Within ωB97X-D3(BJ), gaseous PtH2⁻ (doublet, anion of: platinum dihydride) is found to have a mode 1 harmonic frequency (3 modes sorted low to high) of 633 cm⁻¹, a mode 2 harmonic frequency (3 modes sorted low to high) of 1769 cm⁻¹ and a mode 3 harmonic frequency (3 modes sorted low to high) of 1991 cm⁻¹.
C on O's site next to interstitial H in alpha-Al2O3 [R-3c] (charge -1, C1 symmetry, local vibrational mode: the 2nd highest of 4, a bend or wag of H across its bond to C) was studied in PBEsol at r2SCAN's lattice, where its harmonic vibrational frequency equals 1144 cm⁻¹.
The band of the bend of OH bonded to Si (the lower in wavenumber of 2 such; one mode per cell) at the reacting site after the step O-HfCl3* + NH3 → O-HfCl2(NH2)* + HCl (earlier: HfCl4 binds at O-H and loses Cl as HCl) on α-cristobalite SiO₂(101) surface with 4.9 single silanol groups per nm² (1.6 nm² cell) was studied in PBEsol (remark: such values missed their lab check in r2SCAN+rVV10; the product may have lower forms; less sure, as it couples to atoms that were held), where its harmonic frequency equals 873 cm⁻¹.
A missing hafnium atom next to a hydrogen interstitial in ordered Hf₀.₅Zr₀.₅O₂ [Pc] (polar orthorhombic phase, Hf and Zr in alternate (001) planes, charge -3, C1 symmetry, local vibrational mode: the 2nd highest of 2, a bend or wag of H across its bond to O) was studied in HSE06 at r2SCAN's lattice, where its harmonic vibrational frequency equals 863 cm⁻¹.
The band of the twist of SiH2 bonded to two Si (mixed with the wag of SiH2 bonded to two Si; one mode per cell) at the reacting site after the step Si2H6(g) → Si2H5* + H* (at the two atoms of one dimer (bare Si and bare Si)) on clean Si0.75Ge0.25(001)-2×1 (2.4 nm² cell) was studied in PBEsol (remark: the product may have lower forms), where its harmonic frequency equals 618 cm⁻¹.
The band of the wag of NH2 bonded to two Si (one mode per cell) at the reacting site after the step N-H* + MoF6 → N-MoF5* + HF on β-Si₃N₄(0001) with surface densities of 6.0 nm⁻² for NH₂ and 6.0 nm⁻² for NH (1.5 nm² cell) was studied in rev-vdW-DF2 (remark: such values missed their lab check in r2SCAN+rVV10; the product may have lower forms), where its harmonic frequency equals 1235 cm⁻¹.
Within r²SCAN, a hydrogen interstitial next to a nitrogen interstitial in 4H-silicon carbide [P6₃mc] (4H polytype, charge 0, Cs symmetry, local vibrational mode: the 7th highest of 8, in a phonon gap) (remark: its lab check passed, but had no case like this) is found to have a harmonic vibrational frequency of 693 cm⁻¹ and a harmonic LVM frequency (defect nitrogen as ¹⁵N instead of ¹⁴N) of 691 cm⁻¹.
Within PBEsol, the band of the C-H stretch of CH3 bonded to N (the higher in wavenumber of 2 such; 2 modes per cell) at the reacting site before the step NMe2* + H* → HNMe2 (earlier: HNMe2 dissociates at a bond to H) on bare Ru(0001) surface (1.0 nm² cell) (remark: such values missed their lab check in r2SCAN+rVV10) is found to have a mean harmonic wavenumber weighted by IR intensity of 2912 cm⁻¹.
The band of the antisymmetric B-H stretch of BH2 bonded to two Ge (one mode per cell) at the reacting site after the step BH3(g) → BH2* + H* (at the two atoms of one dimer (bare Ge and bare Ge)) on bare Si(001) slab with the (2×1) reconstruction (2.4 nm² cell) was studied in PBEsol (remark: the product may have lower forms), where its harmonic frequency equals 2547 cm⁻¹.
The band of the bend of OH bonded to two Hf (the lower in wavenumber of 2 such; 4 modes per cell) on aminated monoclinic HfO2(001), with 3.8 bridging NH2 and 3.8 bridging OH per nm² (1.1 nm² cell) was studied in r2SCAN+rVV10 (remark: such values missed their lab check in r2SCAN+rVV10), where its mean harmonic wavenumber weighted by IR intensity equals 849 cm⁻¹ and its harmonic freq. (deuterated, H → D) equals 619 cm⁻¹.
Within ωB97X-D3(BJ), gaseous TaO2⁺ (singlet, cation of: tantalum dioxide) is found to have a mode 1 harmonic frequency (3 modes sorted low to high) of 379 cm⁻¹, a mode 2 harmonic frequency (3 modes sorted low to high) of 1030 cm⁻¹ and a mode 3 harmonic frequency (3 modes sorted low to high) of 1099 cm⁻¹.
gaseous POI⁻ (doublet, anion of: iodooxophosphorus) was studied in ωB97X-D3(BJ), where its mode 1 harmonic frequency (3 modes sorted low to high) equals 155 cm⁻¹, its mode 2 harmonic frequency (3 modes sorted low to high) equals 284 cm⁻¹ and its mode 3 harmonic frequency (3 modes sorted low to high) equals 1174 cm⁻¹.